DFT results

| compound | space group | method | result |
|---|---|---|---|
| Sc3BiO6 | R3 | GGA-PBEsol | mean electronic relative permittivity 5.618; long-wavelength refractive index (mean over directions) 2.370; birefringence (extraordinary less ordinary index) -0.066 |
| HfSnSi2O8 | I-4m2 | GGA-PBE | mean electronic relative permittivity 3.982; long-wavelength refractive index (mean over directions) 1.995; birefringence (extraordinary less ordinary index) 0.037 |
| Mg3ZnO4 | #38 | GGA-PBE | mean electronic relative permittivity 3.222 |
| Sn3SiGe2C6 | #8 | GGA-PBE | mean electronic relative permittivity 9.060 |